DFT results

Q: What does ωB97M-V//ωB97X-D3(BJ) give for the gas-phase dissociation MoMe⁻ → Mo + CH3⁻ (remark: not checked against measurements)?
A: The dissociation energy (T = 0 K) is 2.60 eV.

Q: What does ωB97M-V//ωB97X-D3(BJ) give for the reaction B(CO)⁺(g) → B⁺(g) + CO(g) (remark: not checked against measurements)?
A: The dissociation energy (T = 0 K) is 0.79 eV.

Q: What does ωB97M-V//ωB97X-D3(BJ) give for the gas-phase dissociation HfF(NMe2)⁻ → HfF + NMe2⁻ (remark: not checked against measurements)?
A: The dissociation energy (T = 0 K) is 3.67 eV.

Q: What does ωB97M-V//ωB97X-D3(BJ) give for the gas-phase dissociation OsMe4⁻ → OsMe3 + CH3⁻ (remark: not checked against measurements)?
A: The dissociation energy (T = 0 K) is 3.18 eV.

Q: What does ωB97M-V//ωB97X-D3(BJ) give for the gas-phase dissociation Ta(NtBu)(OH)⁺ → Ta(NtBu)⁺ + OH (remark: not checked against measurements; a ground state's spin is unsure; spin-contaminated)?
A: The dissociation energy (T = 0 K) is 5.30 eV.

Task: estimate the ωB97M-V//ωB97X-D3(BJ) result for the gas-phase dissociation ZrCl3(OtBu)⁻ → ZrCl2(OtBu)⁻ + Cl (remark: not checked against measurements).
Answer: dissociation energy (T = 0 K) 5.08 eV

Q: What does ωB97M-V//ωB97X-D3(BJ) give for the gas-phase dissociation HfF2(NMe2)⁺ → HfF(NMe2) + F⁺ (remark: not checked against measurements)?
A: The dissociation energy (T = 0 K) is 17.31 eV.

Q: What does ωB97M-V//ωB97X-D3(BJ) give for the gas-phase dissociation c-C5F10⁺ → C5F9⁺ (SMILES F[C]1C(F)(F)C(F)(F)C(F)(F)C1(F)F) + F (parent molecule: decafluorocyclopentane) (remark: not checked against measurements)?
A: The dissociation energy (T = 0 K) is 3.08 eV.

Q: What does ωB97M-V//ωB97X-D3(BJ) give for the gas-phase dissociation LaCp3⁻ → LaCp2⁻ + Cp (remark: not checked against measurements; a ground state's spin is unsure; spin-contaminated)?
A: The dissociation energy (T = 0 K) is 4.36 eV.

Q: What does ωB97M-V//ωB97X-D3(BJ) give for the gas-phase dissociation GaMe2Br⁻ → GaMe2 + Br⁻ (remark: not checked against measurements)?
A: The dissociation energy (T = 0 K) is 1.32 eV.

Task: estimate the ωB97M-V//ωB97X-D3(BJ) result for the gas-phase dissociation GaMe2(NC4H8)⁺ → GaMe(NC4H8)⁺ + CH3 (ligand: pyrrolidino) (remark: not checked against measurements).
Answer: dissociation energy (T = 0 K) 2.09 eV

Task: estimate the ωB97M-V//ωB97X-D3(BJ) result for the gas-phase dissociation TeHF⁻ → TeH⁻ + F (remark: not checked against measurements).
Answer: dissociation energy (T = 0 K) 2.56 eV

Task: estimate the ωB97M-V//ωB97X-D3(BJ) result for the gas-phase dissociation WO2(OMe)2⁻ → WO2(OMe) + OCH3⁻ (remark: not checked against measurements).
Answer: dissociation energy (T = 0 K) 4.03 eV

Task: estimate the ωB97M-V//ωB97X-D3(BJ) result for the gas-phase dissociation GaH(NMe2)2⁻ → GaH(NMe2) + NMe2⁻ (remark: not checked against measurements; the ion is at best metastable).
Answer: dissociation energy (T = 0 K) 2.68 eV

Q: What does ωB97M-V//ωB97X-D3(BJ) give for the gas-phase dissociation ZrCl3(OMe)⁺ → ZrCl3 + OCH3⁺ (rearranged) (remark: not checked against measurements)?
A: The dissociation energy (T = 0 K) is 1.57 eV.

Task: estimate the ωB97M-V//ωB97X-D3(BJ) result for the gas-phase dissociation Rh(C5Me5)(C2H4)⁺ → Rh(C2H4)⁺ + C5Me5 (remark: not checked against measurements).
Answer: dissociation energy (T = 0 K) 4.24 eV

Q: What does ωB97M-V//ωB97X-D3(BJ) give for gas-phase bond cleavage in InFBr2⁻ yielding InFBr + Br⁻ (remark: not checked against measurements)?
A: The dissociation energy (T = 0 K) is 2.28 eV.

Task: estimate the ωB97M-V//ωB97X-D3(BJ) result for removal of one neutral hydrogen atom from gaseous PHF2⁻ to leave PF2⁻ (remark: not checked against measurements; the ion is at best metastable).
Answer: dissociation energy (T = 0 K) 2.38 eV

Q: What does ωB97M-V//ωB97X-D3(BJ) give for the gas-phase dissociation SiF3(NEtMe)⁺ → SiF3 + NEtMe⁺ (rearranged) (remark: not checked against measurements)?
A: The dissociation energy (T = 0 K) is 0.95 eV.

Task: estimate the ωB97M-V//ωB97X-D3(BJ) result for the gas-phase fragmentation [Nb(O)H2]⁺ (rearranged structure) → H⁺ + Nb(O)H (remark: not checked against measurements; a ground state's spin is unsure).
Answer: dissociation energy (T = 0 K) 8.52 eV

Q: What does ωB97M-V//ωB97X-D3(BJ) give for the gas-phase dissociation B(OiPr)2⁻ → B(OiPr) + OiPr⁻ (remark: not checked against measurements)?
A: The dissociation energy (T = 0 K) is 2.38 eV.

Task: estimate the ωB97M-V//ωB97X-D3(BJ) result for the gas-phase dissociation La(tBu)Cl2⁻ → La(tBu)Cl⁻ (rearranged) + Cl (remark: not checked against measurements).
Answer: dissociation energy (T = 0 K) 5.50 eV

Task: estimate the ωB97M-V//ωB97X-D3(BJ) result for gas-phase bond cleavage in SiClBr⁻ yielding SiCl + Br⁻ (remark: not checked against measurements).
Answer: dissociation energy (T = 0 K) 1.73 eV

Task: estimate the ωB97M-V//ωB97X-D3(BJ) result for the gas-phase dissociation ZnH(SiMe3)⁻ → ZnH + SiMe3⁻ (remark: not checked against measurements; the ion is at best metastable).
Answer: dissociation energy (T = 0 K) 1.84 eV